Simulation summary

slab model of the orthorhombic Pca21 HfO2 (111) surface (free-standing, 8 cation layers), polarization along c, 1 OH⁻ adsorbed on the positive surface and 1 H⁺ on the negative surface per 45 Å² cell | r2SCAN+rVV10 (remark: not checked against measurements) | ⟨d(M–OH)⟩ for μ_2-OH on the P+ face: 2.25 Å | average Bader charge of OH coordinated to 2 cations on the positively polarized surface: -0.69 e
gaseous In(SiH3)⁺, doublet, cation of: (silyl)indium | ωB97X-D3(BJ) | In–Si interatomic distance: 2.760 Å
H/Ge(111) at a coverage of one H on every top-layer Ge atom, etch step (*Ge)SiHF2 + H2O(g) → *GeH + SiHF2(OH)(g) (H2O breaking the last Si-Ge back bond), simulation cell of 1.25 nm² | transition-state theory on HSE06-D3(BJ)//r2SCAN+rVV10 with a CCSD(T) cluster correction (remark: r2SCAN+rVV10 missed its lab check on barriers) | log10 of the reaction rate per free site in s⁻¹ from the gas phase at 1 Torr and 25 °C: -16.5 | log10 of the reaction rate per free site in s⁻¹ from the gas phase at 1 Torr and 250 °C: -8.7 | log10 of the reaction rate per free site in s⁻¹ from the gas phase at 1 Torr and 600 °C: -4.5 | log10 of the rate constant in s⁻¹ for reaction from the adsorbed state at 25 °C: -8.4
β-Si3N4(0001) with 6.0 NH2/nm² and 6.0 NH/nm², band of the twist of NH2 bonded to two Si (mixed with the Mo-N stretch of N bonded to Mo and Si; one mode per cell) at the reacting site before the step N-MoF5* + N2H4 → N-MoF4(NHNH2)* + HF (earlier: MoF6 binds at N-H and loses F as HF; one surface proton had also moved), in-plane cell area of 1.5 nm² | rev-vdW-DF2 (remark: not checked against measurements) | integrated IR absorption intensity per cell, polarised along the surface normal: 13 km/mol
bare W(110), tetrakis(tert-butoxo)hafnium adsorbed on a full inhibitor layer of butanethiol (bound by BuSH → C4H9* + S* + ½ H2; 2.7 per nm²), less one molecule per cell,, 1.48 nm² cell, gas at 10 Pa | transition-state theory on rev-vdW-DF2//r2SCAN+rVV10 (remark: not checked against measurements; with estimated vibrations) | log₁₀ of the equilibrium fractional surface coverage of the undissociated molecule at 250 °C, reactions excluded: -8.0
ClF3/MgO(100), clean surface, not dissociated, surface concentration 0.71E14 cm-2 | HSE06-D3//r2SCAN+rVV10 (remark: not checked against measurements; at best metastable, as a reacted form is lower in r2SCAN+rVV10) | E_slab+ads − E_slab − E_ads,free: -1.62 eV
decomposition HN(CH3)2* → N(CH3)2* + H* over MnP-structured RhSi (011), Si termination, axes b < a < c | RPBE//rev-vdW-DF2 (remark: not checked against measurements) | ΔrE for separately adsorbed species: 0.12 eV
zinc-blende GeSi (F-43m), Ca on Ge's site, ordered model, charge -2, Ca relaxed off the site | r²SCAN (remark: rough, as an atom is too loosely held to be harmonic) | on-site IFC of Ca (softest axis): 4.1 eV/Å² | middle eigenvalue of the on-site force-constant matrix of Ca: 4.1 eV/Å² | largest eigenvalue of the on-site force-constant matrix of Ca: 9.9 eV/Å²
silicon (100) surface in the 2×1 reconstruction with one hydrogen atom at each end of every dimer, etch step (*Si)2(*SiH)SnF + HF(g) → (*Si)2SnF2 + *SiH2 (HF breaking the Sn-Si dimer bond; Sn in place of the reacting Si atom), simulation cell of 1.18 nm² | transition-state theory on RPBE//r2SCAN+rVV10 (remark: r2SCAN+rVV10 missed its lab check on barriers) | log10 of the reaction rate per free site in s⁻¹ from the gas phase at 1 Torr and 25 °C: -13.6 | log10 of the reaction rate per free site in s⁻¹ from the gas phase at 1 Torr and 250 °C: -6.4 | log10 of the reaction rate per free site in s⁻¹ from the gas phase at 1 Torr and 600 °C: -2.5 | log10 of the rate constant in s⁻¹ for reaction from the adsorbed state at 25 °C: -7.1 | log10 of the rate constant in s⁻¹ for reaction from the adsorbed state at 250 °C: 1.6
the gas-phase ligand exchange SiBr4 + SiH2Cl2 → SiBr3Cl + SiH2BrCl | ωB97M-V//ωB97X-D3(BJ) (remark: not checked against measurements) | molar reaction enthalpy ΔrH at T = 298 K: -0.7 kJ mol⁻¹ | reaction Gibbs free energy (T = 100 °C, p = 1 bar): -7.9 kJ mol⁻¹ | reaction Gibbs free energy (T = 200 °C, p = 1 bar): -10.1 kJ mol⁻¹ | reaction Gibbs free energy (T = 300 °C, p = 1 bar): -12.2 kJ mol⁻¹ | reaction Gibbs free energy (T = 400 °C, p = 1 bar): -14.4 kJ mol⁻¹
thermal atomic layer deposition of iridium on the Ir(111) surface from Ir(EtCp)(cod) followed by NH3, doses: 10 Pa for 2 s then 100 Pa for 10 s, with 5 s purges, cod: 1,5-cyclooctadiene | a mean-field microkinetic model on optB88-vdW//rev-vdW-DF2 (worse than guessing on published processes) (remark: this model missed its lab check; the model has no sink for the precursor's carbon, so any that stays limits growth; no growth of Ir, with solid C favoured; that may be false, as this functional puts deposition too far uphill) | net Ir deposition per ALD cycle at 200 °C: 0.00 atoms/nm² | net Ir deposition per ALD cycle at 300 °C: 0.00 atoms/nm² | net Ir deposition per ALD cycle at 400 °C: 0.00 atoms/nm²
(101) face of alpha-cristobalite SiO2 carrying 4.9 hydroxyls per square nanometre as single silanols, C atom (in C2H7OSi; bonded to 3 H and Si; one of 2 alike) of the adsorbed product of the step O-SiMe2(NMe2)* + H2O → O-SiMe2(OH)* + HNMe2 (earlier: SiMe2(NMe2)2 binds at O-H and loses NMe2 as HNMe2), adsorbed at a surface density of 0.61 × 10¹⁴ per cm² | r2SCAN+rVV10 (remark: the product may have lower forms) | bond length d(C-H): 1.09 Å | bond length d(C-Si): 1.85 Å | vertical offset Δz from the highest non-H atom of the pre-adsorption surface: 2.4 Å